compound, system, theory, remark, result
sublimation 1/2 Ga2(C8H18As)2(Et)4(s) → GaAsC12H28(g) (C8H18As has SMILES CC(C)(C)[As-]C(C)(C)C), "hypothetical molecular crystal, P2/c, primitive cell containing 2 f.u., structure prototype: the In analog", r2SCAN+rVV10//rev-vdW-DF2, the same calculation in rev-vdW-DF2 missed its lab check on differences between like compounds, magnitude of the static lattice energy (vibrations neglected) 169.3 kJ/mol; molar sublimation enthalpy Δ_subH_m(298 K) 162.3 kJ/mol
bare Cu(111), "(cyclopentadienyl)tris(dimethylamido)hafnium adsorbed on a full inhibitor layer of methanesulfonic acid (bound by MeSO3H → CH3SO3* + ½ H2; 5.4 per nm²), 1.48 nm² cell", transition-state theory on optB88-vdW//r2SCAN+rVV10, not checked against measurements; the reference layer relaxed to a lower form; with estimated vibrations, common logarithm of k_des in s⁻¹ for the molecularly adsorbed species leaving intact at 150 °C 9.3; common logarithm of k_des in s⁻¹ for the molecularly adsorbed species leaving intact at 250 °C 11.2; common logarithm of k_des in s⁻¹ for the molecularly adsorbed species leaving intact at 350 °C 12.5
amorphous SiO2 with 1.4 free OH per nm², "etch step (*O)3SiF + HF(g) + HF(g) → (*O)2SiF2 + *OH + HF(g) (HF breaking the Si-O back bond, with a second HF as the proton's relay), at the Si that starts bonded to F at 1.58, O at 1.63, O at 1.63 and O at 1.65 Å, whose 1.65 Å bond breaks, 1.45 nm² cell", HSE06-D3(BJ)//r2SCAN+rVV10, "r2SCAN+rVV10 missed its lab check on barriers; a lower adsorbed state, with the proton already passed, may exist; a lower path may exist; one patch of a glass that a learned potential made; one site of one small amorphous model; other bonds change too; the surface is metastable, as it has a lower form", "energy barrier from the adsorbed reactants to the transition state 1.11 eV; overall energy barrier (largest increase from any state to a subsequent one, including desorption) 1.11 eV"
reaction Ti(CH3)2Cp2* → Ti(CH3)Cp2* + CH3* on Si-terminated C54-TiSi2(111) precovered with 8.8 Si per nm², A = 1.82 nm², harmonic transition-state theory on optB88-vdW//rev-vdW-DF2, "the same calculation in rev-vdW-DF2 missed its lab check on clean surfaces' barriers; a pose with a barely broken bond is lower; an adsorbed state may be short-lived; the search may have missed a lower arrangement of the layer; may be too fast, as any rise to the separated fragments isn't counted", lg(k_fwd/s⁻¹) at 200 °C 11.2; lg(k_fwd/s⁻¹) at 300 °C 11.3; lg(k_fwd/s⁻¹) at 400 °C 11.4